Q: What does r²SCAN+rVV10 give for the reaction H* + H* → H2(g) (recombinative desorption) at the two atoms of one dimer (Si-H and Si-H) on otherwise clean Si(001)-2×1, strained by −3.0% in its plane (2.22 nm² cell)?
A: The zero-point vibrational energy correction to the barrier height is -0.10 eV and the difference in zero-point energy between the separated products and the reactant state (products minus reactant) is -0.16 eV.

Task: estimate the r²SCAN+rVV10 result for the reaction O-BCl2* + H2O → O-BCl(OH)* + HCl (co-reactant's ligand exchange; following O-H* + BCl3 → O-BCl2* + HCl; the grafted B is bonded to one O of the surface) on α-cristobalite SiO2(101) with 4.9 single silanols per nm² (1.63 nm² cell).
Answer: ΔE_ZPE of the intrinsic activation barrier (adsorbed state → TS) -0.10 eV, difference in zero-point energy between the transition state and the separated reactants 0.05 eV, zero-point vibrational contribution to ΔE_ads in the pre-reaction state 0.14 eV and difference in zero-point energy between the separated products and the separated reactants (products minus reactants) -0.01 eV